Simulation summary

Q: What does r2SCAN meta-GGA give for a 2D form of WNbS₂Te₂?
A: The DOS near E_F (about ±0.2 eV) is 0.553 states/eV per atom.

Task: estimate the DFT-LDA result for Cr2PI (Pmn21) (+2% uniaxial strain along [001], other dimensions held).
Answer: DOS near E_F (about ±0.2 eV) 0.664 states/eV per atom and maximum atom-resolved spin moment 3.444 μB

Q: What does r2SCAN+rVV10 give for TiTaAl₂ (Pmmm) (at 6 GPa)?
A: The DOS near E_F (about ±0.2 eV) is 0.542 states/eV per atom and the mean carrier speed at the Fermi energy is 4.773 10⁵ m/s.

Task: estimate the DFT (PBEsol) result for Ti4CrAlN2 (P-6m2) (+1% uniaxial strain along [0001], other dimensions held).
Answer: DOS near E_F (about ±0.2 eV) 0.696 states/eV per atom, DOS spin polarization near E_F -3.69 %, maximum atom-resolved spin moment 2.184 μB, energy difference ΔE with respect to the unstrained lattice 1.139 meV atom⁻¹ and uniaxial stress σ (positive in tension) 2.988 GPa

Task: estimate the DFT (PBE) result for Ti₂Nb₃Mo₃ (Pmm2) (+2.4% biaxial strain in the (010) plane).
Answer: DOS near E_F (about ±0.2 eV) 1.340 states/eV per atom, energy difference ΔE with respect to the unstrained lattice 10.84 meV atom⁻¹ and mean in-plane normal stress in the tension-positive convention 3.710 GPa

Q: What does DFT-LDA give for ScVI₆ (P3̄1m)?
A: The DOS near E_F (about ±0.2 eV) is 0.768 states/eV per atom, the DOS spin polarization near E_F is 99.92 % and the maximum atom-resolved spin moment is 1.784 μB.

Task: estimate the vdW-DF-C09 result for HfZrTaNb₂N₅ (Imm2) (+2.4% shear strain between [001] and [100]).
Answer: DOS near E_F (about ±0.2 eV) 0.370 states/eV per atom

Task: estimate the DFT-LDA result for YCuAl (P6̄2m).
Answer: DOS near E_F (about ±0.2 eV) 0.535 states/eV per atom

Task: estimate the DFT (PBEsol) result for AlSbP₂F₂ (P2/m).
Answer: DOS near E_F (about ±0.2 eV) 0.270 states/eV per atom

Task: estimate the DFT-LDA result for Pt₂NiCd (C2/m) (-0.5% biaxial strain in the (010) plane).
Answer: DOS near E_F (about ±0.2 eV) 0.961 states/eV per atom, mean carrier speed at the Fermi energy 3.360 10⁵ m/s, energy difference ΔE with respect to the unstrained lattice 0.766 meV atom⁻¹ and mean in-plane normal stress in the tension-positive convention -1.606 GPa

Task: estimate the DFT (PBE) result for TiSi₃C₄ (Pm) (at 3 GPa).
Answer: DOS near E_F (about ±0.2 eV) 0.289 states/eV per atom

Task: estimate the rSCAN result for TiMo (Cmmm).
Answer: DOS near E_F (about ±0.2 eV) 1.105 states/eV per atom and mean carrier speed at the Fermi energy 4.681 10⁵ m/s